{"formula": "double perovskite Ba2ScNbO6", "sg": "Fm-3m", "case": "at 4 GPa", "xc": "LDA", "calculated band gap [eV]": 2.7}
{"formula": "ordered In₀.₅Ga₀.₅S", "sg": "P2₁/m", "case": "ε_biax = +1.6% in the (010) plane", "xc": "r2SCANh", "calculated band gap [eV]": 1.7}
{"formula": "In₄GaAlP₆", "sg": "P3m1", "xc": "r2SCAN", "mean electron effective mass [m_e]": 0.14}
{"formula": "delafossite LaCuO₂", "sg": "R3̄m", "xc": "rev-vdW-DF2", "remark": "doubtful: the differences between the cells may be largely numerical noise or rounding", "lowest optical phonon at the zone centre (negative if imaginary) [cm⁻¹]": 106.6}
{"formula": "ordered Cs₀.₅Rb₀.₅Au", "sg": "P4/mmm", "xc": "HSE06", "calculated band gap [eV]": 0.7}
{"formula": "NiV", "sg": "Pm3̄m", "xc": "PBEsol", "formation energy [eV/atom]": 0.0}
{"formula": "ordered Si₀.₅Ge₀.₂₅Sn₀.₂₅", "sg": "P3m1", "xc": "PET-OMat-S (machine-learned potential)", "volume [Å³/atom]": 25}
{"formula": "PtPd2Si4", "sg": "R-3m", "case": "at 3 GPa", "xc": "r2SCAN", "lattice constant a [Å]": 3.780, "lattice constant c [Å]": 26.39, "density [g/cm³]": 7.935, "mean distance to the nearest neighbour [Å]": 2.452, "mean distance from the Pd site to its 8 nearest neighbours [Å]": 2.530}
{"formula": "KBSiS₄", "sg": "I4̄", "xc": "HSE06+BSE", "binding energy of the lowest direct exciton [eV]": 0.530, "energy of the lowest bright exciton [eV]": 4.201, "refractive index at 589 nm with excitons": 2.439}
{"formula": "Ca₂Y₆Ga₃Si", "sg": "I4mm", "xc": "PBEsol", "volume [Å³/atom]": 26}
{"formula": "GaAl₄N₂As₃", "sg": "R3m", "xc": "rev-vdW-DF2", "density of states within about 0.2 eV of the Fermi level [states/eV per atom]": 0.055}
{"formula": "ZnAl₂S₄", "sg": "P4̄2m", "xc": "r2SCAN", "highest zone-centre vibration of the computed cell [cm⁻¹]": 478.3}
{"formula": "W₈NbMo", "sg": "P1̄", "xc": "HSEsol+SOC", "calculated band gap [eV]": 0.0}
{"formula": "InAlN2", "sg": "I-42d", "case": "-1% uniaxial strain along [001]", "xc": "BEEF-vdW", "volume [Å³/atom]": 13}
{"formula": "NbMo₂", "sg": "P4/mmm", "xc": "rMS-RPBEl", "volume [Å³/atom]": 16}
{"formula": "K₂CaPbO₄", "sg": "P2/m", "xc": "HISS+SOC", "volume [Å³/atom]": 15}